Calculated properties

the aqueous conversion of [Mn(C2H7NO)2(H2O)2]²⁺ (octahedral, sextet, ligand bound by 2 alcohol OH and 2 amine N, protonated at coordinated alcohol O ×2) to [Mn(C2H7NO)2(H2O)3]²⁺ (octahedral, sextet, ligand bound by 1 alcohol OH and 2 amine N, protonated at alcohol O and coordinated alcohol O) (balanced by liquid water; ligand, in any protonation state: ethanolamine) was studied in ωB97M-V/SMD//B3LYP-D4 with 12 explicit outer waters and a learned potential's vibrations (remark: not checked against measurements; unsure by about 10 kJ/mol), where its standard Gibbs free energy change at 25 °C equals 7.0 kJ mol⁻¹. (Ca, Si)-codoped Al₀.₇₅Sc₀.₂₅N in the rocksalt structure (2.08% and 2.08% of cation sites, respectively) (cell and ions relaxed to zero stress, single Al₃₄Sc₁₂SiCaN₄₈ SQS cell) was studied in r2SCAN+rVV10, where its effective coordination number of silicon equals 6.0, its average bond length l_av of Si equals 1.965 Å, its effective coordination number of nitrogen equals 5.8 and its average bond length l_av of N equals 2.078 Å. Within r2SCAN+rVV10//rev-vdW-DF2, an adlayer of dmap on Ni/Si-terminated NiSi(010) (axes b < a < c) (1.73 nm² cell, dmap: 1-dimethylamino-2-propoxide) (remark: not checked against measurements) is found to have an adlayer energy of formation normalised per adsorbate, 4.0 adsorbates per nm², reference gases CH₄, H₂O, NH₃ and H₂ of 3.66 eV. Within r2SCAN+rVV10, the band of the Si-O stretch of OH bonded to Si (the lower in wavenumber of 2 such; one mode per cell) at the reacting site after the step Mg-O-H* + Hf(NMe2)4 → Mg-O-Hf(NMe2)3* + HNMe2 (earlier: MgCp2 binds at O-H and loses Cp as CpH, then H2O replaces the grafted group's Cp with OH, releasing CpH) on α-cristobalite SiO2(101) with 4.9 single silanols per nm² (1.6 nm² cell) (remark: not checked against measurements; the product may have lower forms) is found to have an infrared band strength per cell for out-of-plane polarisation of 65 km/mol. A neutral In atom on Si's site in clean 2×1 reconstruction of Si(001), using a four-dimer slab cell (cell cross-section 1.18 nm² parallel to the surface) was studied in rev-vdW-DF2//r2SCAN+rVV10 (remark: r2SCAN+rVV10 missed its lab check; may include the trapping of the dopant's carrier), where its E_seg(9→6), negative = favourable equals -0.05 eV. The etch step (*Si)2(*SiH)Ge(OH) + H2O(g) + H2O(g) → (*Si)2Ge(OH)2 + *SiH2 + H2O(g) (H2O breaking the Ge-Si dimer bond, with a second H2O as the proton's relay) on (100) surface of Si₀.₅Ge₀.₅ in the 2×1 reconstruction with one H at each end of every dimer (at the germanium atom that originally has one 1.81 Å Ge-O bond and 2.40, 2.41 and 2.46 Å Ge-Si bonds, losing the 2.46 Å bond, 1.22 nm² per cell) was studied in r2SCAN+rVV10 (remark: one random arrangement of the alloy; the saddle may be that of another motion), where its Δμ_z per cell (TS − initial surface, z pointing out of the surface) equals 0.19 e Å, its Hirshfeld (stockholder) charge of the reacting germanium atom in the activated complex equals 0.29 e and its Hirshfeld (stockholder) charge of the reacting silicon atom in the activated complex equals -0.07 e. An Ag-for-Ga substitution in cubic GaAs (ground-state configuration in each charge state) was studied in HSE06, where its thermodynamic transition level ε(0/-1) relative to the valence band maximum at a hydrostatic volumetric strain of -1.5% equals 0.274 eV, its thermodynamic transition level ε(0/-1) relative to the valence band maximum at a hydrostatic volumetric strain of +1.5% equals 0.270 eV, its defect level (0/-1) above E_v with -2% biaxial strain in the (001) plane, in the energetically preferred orientation equals 0.264 eV, its defect level (0/-1) above E_v with +2% biaxial strain in the (001) plane, in the energetically preferred orientation equals 0.097 eV and its defect level E(0/-1) − E_v in the most stable orientation, uniaxially stressed along [110] to -1% strain equals 0.192 eV. Within PBEsol, an ordered substitutional alloy with Sb occupying 1/16 of the W sites in W (Im-3m, #229) (uncharged W₁₅Sb ordered cell, symmetry Pm-3m, pulled along [100] under uniaxial stress) (remark: not checked against measurements; earlier instabilities weren't tested) is found to have an ideal tensile strength (first maximum of the true stress) of 22.8 GPa, a critical engineering strain ε_c at peak tensile stress of 13.9 % and a change in ideal tensile strength relative to the pure host of -23.7 %. Within PBE0-D3(BJ)//ωB97X-D3(BJ), the gas-phase dissociative ionization e⁻ + YH(tBu)2 → YH(tBu) + tBu⁺ + 2 e⁻ (remark: not checked against measurements) is found to have a thermochemical threshold at 0 K of 9.08 eV. Within rev-vdW-DF2, HCOOH* → HCOO* + H*, Ru(0001), 1.3 chd nm⁻² precoverage (1.59 nm² cell, chd: 1,3-cyclohexadiene) (remark: this method missed its lab check on clean surfaces' barriers; the search may have missed a lower arrangement of the layer; the clean surface's cell may differ in width) is found to have a transition-state energy relative to that on the clean surface, both referenced to the gas phase of -0.08 eV. Within r2SCAN, an O-for-P substitution paired with a Be-for-In substitution in zinc-blende InP (charge +2, atom: O with 1 Be at 1.50 Å and 1 P at 1.61 Å, part of the defect) is found to have a ground-state partial charge on oxygen from Bader analysis of -1.60 e. Within HSE06-D3(BJ) on r2SCAN+rVV10 geometries, a bilayer of GaSe-type Ga2SSe (S-Ga-Ga-Se from the bottom) on ZrS2 in AbC CaaC stacking (sites lettered from the bottom, anions in capitals, strained to a common lattice) (remark: not checked against measurements; sensitive to the layer spacing, which this method didn't relax) is found to have an energy relative to AbC AbbA stacking of 109.36 meV per unit cell. Within r2SCAN, a Ga atom (with a share of the trapped electrons; neighbours O at 1.93, 1.97, 2.05 and 2.09 Å; nearest metal Ga at 2.54 Å; 1.73 Å from the defect) at an O vacancy (charge 0; the missing O was bonded to 2 Ga; nearest metals Ga at 1.7 Å, Ga at 1.7 Å, Zn at 2.7 Å, Ga at 2.9 Å and Zn at 3.1 Å) in amorphous In-Ga-Zn-O (In:Ga:Zn = 1:4:1) (remark: not checked against measurements; a learned potential made the glass; with the core hole its sign may differ) is found to have an initial-state Ga 1s core-level shift (CLS) from the mean Ga binding energy in the defect-free film of 0.09 eV and a Ga 1s binding energy shift without final-state effects, relative to the same atom in the absence of the defect of 0.22 eV. the F-43m GaSb host with oxygen incorporated at 3.12% of the antimony lattice positions (5.5×10²⁰ cm⁻³) (neutral dopants repeated periodically, r2SCAN-rVV10 lattice constants of the undoped host, site symmetry 3m, SOC neglected) was studied in r2SCAN (remark: not checked against measurements), where its calculated E_g (undoped host) equals 0.506 eV. Within PBEsol, the amorphous phase of Ru₆₀Ta₁₅C₂₅ (structure obtained by quenching the liquid) (remark: some light atoms bonded to each other; a learned potential made the glass) is found to have a ρ of 12.2 g/cm3. Within DD-PBE0 on HSE06 geometries, a Mn-for-Ti substitution in anatase (TiO₂) (charge +1, spin 2, about Cs symmetry, nucleus: Ti with 6 O at 1.91 to 1.99 Å, 3.0 Å from the atom with the most spin) (remark: a lower, rearranged state exists; a state with opposed spins is lower; the ground state is unsure) is found to have a spin density integrated over the atom's Voronoi cell of 0.008 electrons.